gaseous Ga(iPr) (name: isopropylgallium) was studied in ωB97M-V//ωB97X-D3(BJ), where its VIE equals 7.36 eV.

the gas-phase ion-pair formation e⁻ + BMe2(StBu) → BMe(StBu)⁺ + CH3⁻ + e⁻ was studied in ωB97M-V//ωB97X-D3(BJ) (remark: not checked against measurements), where its 0 K thermochemical limit for the reaction equals 10.08 eV.

Within optB88-vdW//rev-vdW-DF2, MoOBr2 adsorbed on Si-terminated hexagonal MoSi2(10-11) (remark: the same calculation in rev-vdW-DF2 missed its lab check on binding energies) is found to have a ΔG_ads (harmonic approximation, 200 °C, 10 Pa) of -2.92 eV, a ΔG_ads (harmonic approximation, 300 °C, 10 Pa) of -2.62 eV and a ΔG_ads (harmonic approximation, 400 °C, 10 Pa) of -2.31 eV.

Within optB88-vdW//rev-vdW-DF2, the reaction TiBr2* → TiBr* + Br* on N/Ti-terminated TiN(100) (remark: this method puts whole depositions too far uphill) is found to have an energy change of the surface reaction, each species adsorbed on its own of 1.32 eV.

A substitutional Ti impurity at the Y site in cubic yttrium sesquioxide (at the 8a Wyckoff position with 6 O nearest neighbours, average distance 2.28 Å) was studied in HSE06, where its r_min(Ti–O), charge state q = +1 equals 2.01 Å, its distance of the Ti atom from the lattice site, charge +1 equals 0.02 Å, its r_min(Ti–O), charge state q = 0 equals 2.14 Å, its distance of the Ti atom from the lattice site, charge 0 equals 0.00 Å, its r_min(Ti–O), charge state q = -1 equals 2.28 Å and its distance of the Ti atom from the lattice site, charge -1 equals 0.00 Å.

Within DD-r2SCAN, H in an interstitial position in rutile tin(IV) oxide (global-minimum configuration found for each charge state) (remark: not checked against measurements) is found to have a lowest diagonal component of the elastic dipole tensor in its principal axes, for charge state +1 and a Fermi level at the valence band edge (positive if it swells the crystal) of -2.8 eV, a middle eigenvalue of the elastic dipole tensor, charge state +1, E_F at the valence band maximum (positive for lattice expansion) of 3.0 eV and an elastic dipole tensor, max. principal value (q = +1, E_F at VBM, > 0 for expansion) of 8.2 eV.

Within HSE06 on r2SCAN geometries, an O atom (bonded to 1 In and 2 Ga; 2.74 Å from the defect) at interstitial H (charge +1; as a hydroxyl; nearest metals Ga at 2.4 Å, In at 2.6 Å, Zn at 2.6 Å, Ga at 2.8 Å and In at 3.1 Å) in non-crystalline In–Ga–Zn oxide with [In]:[Ga]:[Zn] = 3:2:1 (remark: such values missed their lab check; a learned potential made the glass) is found to have a ¹⁷O QCC (C_Q) of -4.86 MHz.

Within PBEsol, the densely packed step exposing a triangular microfacet (step B) on the (111) facet of scandium trialuminide (Al3Sc) (L12 structure, unreconstructed, one layer high, from the vicinal (332) surface with terraces 13.3 Å wide, lowest-energy edge termination in PBEsol at midway chemical potentials, whose least coordinated atom is Al with 7 neighbours, with 0.33 fewer Sc atoms per period than the crystal and its terraces would have, for the Sc atom with 11 neighbours within 3.46 Å) is found to have an outward relaxation perpendicular to the vicinal surface relative to the bulk-terminated position of -0.04 Å, an average change from bulk in the lengths of bonds to neighboring atoms of 0.2 % and a centre of the occupied d band (ε_d − E_F) of -1.59 eV.

Within ωB97M-V/C-PCM//B3LYP-D4, the aqueous GeH2(OH)-SGeH3 + HBr reaction (Ge–S cleavage, GeS2 cluster model) (3 additional explicit water molecules, 1 M preassociated etchant, direct pathway without adduct formation) (remark: this method missed its lab check; the change with temperature is unreliable) is found to have a log10 of the per-bond transition state theory rate in s⁻¹ at 80 °C with 1 M preformed etchant complex of 0.4.

InNi2Lu2 [P4/mbm] (DFT-r2SCAN optimised crystal structure) was studied in LAK, where its resistivity–mean free path product for transport along a, constant-λ approximation equals 18.8 ×10⁻¹⁶ Ω m², its c-axis ρ₀λ figure of merit in the constant-mean-free-path approximation equals 12.6 ×10⁻¹⁶ Ω m² and its ρλ product (constant mean free path, from the direction-averaged conductivity) equals 16.2 ×10⁻¹⁶ Ω m².

the Ru_Ir defect 2.3 Å beneath the Al/Ir-terminated (110) surface of IrAl was studied in rev-vdW-DF2 (remark: this method missed its lab check on pure metals), where its reaction energy ΔE for host + Ru(s) → Ru-substituted host + Ir(s) equals 0.37 eV and its impurity segregation energy, E(this site) − E(same site type 4.4 Å deep) equals 0.21 eV.

gaseous Mg(NMe2) (name: (dimethylamido)magnesium) was studied in ωB97M-V//ωB97X-D3(BJ), where its Mg 3s contribution to the orbital from which the electron is removed in vertical ionisation equals 75 %, its N 2p contribution to the orbital from which the electron is removed in vertical ionisation equals 8 %, its N 2s contribution to the orbital from which the electron is removed in vertical ionisation equals 5 %, its ionized-orbital character not attributable to occupied free-atom shells (vertical ionization) equals 11 % and its RMS radius of the orbital vacated by vertical ionization equals 1.9 Å.

Within PBEsol at r2SCAN's lattice, As on Si's site next to interstitial F in diamond cubic Si [Fd-3m] (charge 0, C3v symmetry) is found to have a F-Si bond distance at the defect in the 64-site cell of 1.798 Å.

tetragonal (P42/nmc) ZrO2 with Gd on 6.25% of the cation sites, Ce on 3.12% of the cation sites and compensating vacancies on 1.56% of the O sites (stress-free, one quasi-random Zr29Gd2CeO63 cell) was studied in LDA (remark: the same calculation in r2SCAN+rVV10 missed its lab check), where its mean strain-clamped static permittivity, electronic plus ionic equals 36.0, its lowest principal static dielectric constant at constant strain equals 25.2, its intermediate principal static dielectric constant at constant strain equals 37.4 and its largest eigenvalue of the static dielectric tensor at fixed strain equals 45.4.

Within ωB97M-V//ωB97X-D3(BJ), the gas-phase dissociation SnF4(SMe2)⁻ → SnF4⁻ + Me2S (remark: not checked against measurements) is found to have a 0 K dissociation energy of 0.32 eV.

Nitrogen atoms inserted at random interstitial positions in molybdenum (Mo) [Im-3m] (6.0 defects per 100 lattice sites) was studied in PBEsol, where its atomic RMSD from ideal lattice sites equals 0.16 Å, its largest principal strain against the perfect crystal at equal volume (in any cell, uncertain by up to 2 points) equals 0.7 % and its mean coordination number (CN) of an interstitial with Mo atoms equals 6.

Within detailed balance with unit sticking on rev-vdW-DF2, H2O on Ni(111) (remark: this method missed its lab check on binding energies) is found to have a lg(k_des/s⁻¹) at T = 200 °C of 10.6, a lg(k_des/s⁻¹) at T = 300 °C of 11.2 and a lg(k_des/s⁻¹) at T = 400 °C of 11.6.

The reaction Ru(EtCp)2 → Ru(EtCp)* + EtCp* (Ru(EtCp)2 = bis(ethylcyclopentadienyl)ruthenium) on amorphous HfO2 with 6.7 OH/nm² (surface cell area 1.19 nm²) was studied in optB88-vdW//r2SCAN+rVV10 (remark: not checked against measurements; one patch of a glass that a learned potential made), where its reaction energy to the adsorbed products, relative to the separated reactants equals 1.39 eV.

The etch step CF3I(g) → CF3 (on 1 O) + I (on 2 Zn) (CF3I breaking its C-I bond) on amorphous-phase InGaZnO4 with a clean, unfunctionalized surface (cell area 1.16 nm²) was studied in r2SCAN+rVV10 (remark: one patch of a glass that a learned potential made), where its change Δp in the outward component of the cell's electric dipole moment from the starting surface to the final state with products adsorbed equals 0.06 e Å.

interstitial O in amorphous In-Ga oxide (In:Ga = 3:1) (charge 0, as a peroxide ion, with O bonded to Ga at 2.03 Å, Ga at 2.03 Å, In at 2.22 Å, and O bonded to In at 2.25 Å, In at 2.29 Å) was studied in r2SCAN (remark: a learned potential made the glass), where its O–O bond length equals 1.456 Å, its ω_max of the defect (harmonic, host fixed) equals 937 cm^-1 and its average partial charge of that oxygen from Bader analysis equals -0.72 e.

Within HSE06 on r2SCAN+rVV10 geometries, wurtzite GaN with Ca on 25% of the cation sites and Zr on 25% of the cation sites (stress-free, one quasi-random Ga24Ca12Zr12N48 cell, uniform polarization reversal through the layered hexagonal structure) is found to have a calculated band gap (at the transition state) of 2.1 eV.

Within HSE06 (partly with r2SCAN force constants) + T-matrix and Boltzmann transport, a substitutional Co impurity at the Si site in 4H-carborundum [P63mc] (4H polytype, Si(h) site, q = +1, no phonon-carrier scattering, defect concentration 1×10²⁰ cm⁻³) (remark: the same calculation in r2SCAN missed its lab check on dopants that give free carriers; the defect's scattering is probably a little low; from a small supercell, whose images affect the defect strongly) is found to have a mean defect-induced phonon scattering rate at 2 THz of 0.15 ns⁻¹, a mean defect-induced phonon scattering rate at 3 THz of 0.87 ns⁻¹, a mean defect-induced phonon scattering rate at 4 THz of 3.7 ns⁻¹, a mean defect-induced phonon scattering rate at 6 THz of 94 ns⁻¹, a mean defect-induced phonon scattering rate at 8 THz of 120 ns⁻¹ and a mean defect-induced phonon scattering rate at 12 THz of 79 ns⁻¹.

Within transition-state theory on ωB97M-V//r2SCAN+rVV10, the reaction Ru(tmm)(CO)3 → Ru(tmm)(CO)2* + CO (Ru(tmm)(CO)3 = tricarbonyl(trimethylenemethane)ruthenium) at a full inhibitor layer of benzotriazole (bound by benzotriazole + NH2* → C6H4N3* + NH3; 3.4 per nm²) on a-Si3N4 with 4.3 NH2/nm² and 4.3 NH/nm² (at a gas pressure of 10 Pa, in a 1.16 nm² simulation cell) (remark: not checked against measurements; from a constrained structure, not a true saddle; its edge-sharing tetrahedra may be unusually reactive; one patch of a glass that a learned potential made; the slab has a lower form; with estimated vibrations) is found to have an Arrhenius activation energy referenced to the adsorbed state at 250 °C of 3.30 eV, a log10(k/s⁻¹) from the adsorbed state at 250 °C of -18.3 and a log10 of the reactive sticking probability at 250 °C of -30.3.

An O atom (bonded to 2 Si at 1.60 to 1.61 Å with an angle of 138°; 6.4 Å into the amorphous SiO2 from the interface) in a stack of amorphous SiO2 on rutile SnO2(101) was studied in HSE06 (remark: one small model of the interface), where its ground-state IAO charge of O equals -0.93 e.